DFT results

Calculations on Al3 As2 P1 (P3m1) with GFN1-xTB (tight binding) yield an elastic constant C44 of 26.37 GPa, a Poisson's ratio (Hill average) of 0.303, a Vickers hardness (empirical estimate) of 4.687 GPa, a longitudinal speed of sound in a polycrystal of 5.708 km/s, a transverse speed of sound in a polycrystal of 3.036 km/s and an elastic Debye temperature of 363.2 K.

With PBEsol, we obtain for Bi1 I1 O2 Th2 (P4mm) an elastic constant C33 of 68.97 GPa, an elastic constant C44 of 63.20 GPa, a Poisson's ratio (Hill average) of 0.216, a longitudinal speed of sound in a polycrystal of 3.574 km/s, a transverse speed of sound in a polycrystal of 2.150 km/s and an elastic Debye temperature of 252.8 K.

With MACE-MPA-0 (machine-learned potential), we obtain for Ni1 Pt1 Si2 Sm1 (I4mm) a bulk modulus of 116 GPa.

With SevenNet-l3i5+D3(BJ) (machine-learned potential), we obtain for K1 Nb1 S3 (R3m) a formation energy of -1.06 eV per atom.

With PBE, we obtain for Cu3 Mg1 S4 (P4mm) (P = 4 GPa) a density of states within about 0.2 eV of the Fermi level of 0.335 states/eV per atom.

Calculations on Ge1 Hf1 Si1 Zr1 (Pmm2) with PET-OMAD-S (machine-learned potential) yield a volume of 17.9 Å³ per atom.

With PET-MAD-S 1.6 (machine-learned potential), we obtain for B5 In1 N6 (P3m1) (remark: doubtful: it includes the strain energy of another functional's geometry) a formation energy of -0.67 eV per atom.

With PBEsol, we obtain for Au1 Pt1 Ti2 (P4/mmm) a density of states within about 0.2 eV of the Fermi level of 1.233 states/eV per atom.